Simulation summary

Calculations on the Cl_O-N_O complex in monoclinic ZrO₂ (No. 14) (charge +1, spin 1/2, on the O site with 3 Zr at a mean 2.09 Å and the O site with 3 Zr at a mean 2.09 Å, about C1 symmetry, nucleus: Zr with 5 O at 2.05 to 2.19 Å, 1 N at 2.23 Å and 1 Cl at 2.45 Å, 2.23 Å from the atom with the most spin) with r2SCAN on HSE06 geometries (remark: this charge is never the stable one; the isotropic part lacks core polarization; in a test radical the isotropic part was over 25% off the all-electron value) yield an anisotropic component (A∥ − A_iso)/2 of the ⁹¹Zr hyperfine tensor of 0.54 MHz.